Calculated properties

Ga8PAs4Sb3 (space group Cm, monoclinic), V_Sb[0] defect (site 3 of 3), 32-atom simulation cell
functional: r2SCAN
mean outward relaxation of the nearest neighbours around the defect: -0.161 angstrom
maximum atomic displacement in the host lattice: 0.615 angstrom

MgPt6Al (space group P4/mmm, tetragonal), V_Pt[0] defect (next to 4 Al and 8 Pt), 32-atom simulation cell
functional: r2SCAN
mean outward relaxation of the nearest neighbours around the defect: -0.069 angstrom
maximum atomic displacement in the host lattice: 0.092 angstrom

Mg3Y3AgCuZn (space group P-6, hexagonal), Cu_Mg[0] defect, 27-atom simulation cell
functional: r2SCAN
mean outward relaxation of the nearest neighbours around the defect: -0.071 angstrom
maximum atomic displacement in the host lattice: 0.161 angstrom

Fe3CoSi4 (space group R3), neutral Si-on-Co antisite, 32-atom cell
functional: PBEsol
remark: doubtful: the result may have an error that comes from the set-up or the analysis
mean outward relaxation of the nearest neighbours around the defect: 0.023 angstrom

Hf4Zr4C7N (space group Cm, monoclinic), V_C[0] defect (site 3 of 7), 48-atom simulation cell
functional: r2SCAN
mean outward relaxation of the nearest neighbours around the defect: 0.107 angstrom
maximum atomic displacement in the host lattice: 0.126 angstrom

Cd2SeTe (space group Pmm2, orthorhombic), V_Cd[0] defect (site 5 of 6), 24-atom simulation cell
functional: r2SCAN
mean outward relaxation of the nearest neighbours around the defect: -0.266 angstrom
maximum atomic displacement in the host lattice: 0.271 angstrom

Na2HgSe2 (space group I4/mmm, tetragonal), V_Hg[0] defect, 25-atom simulation cell
functional: PBEsol
mean outward relaxation of the nearest neighbours around the defect: -0.052 angstrom
maximum atomic displacement in the host lattice: 0.187 angstrom

Nb4CoAs (space group P4/mcc), neutral Co vacancy, 24-atom cell
functional: r2SCAN
mean outward relaxation of the nearest neighbours around the defect: -0.048 angstrom
maximum atomic displacement in the host lattice: 0.091 angstrom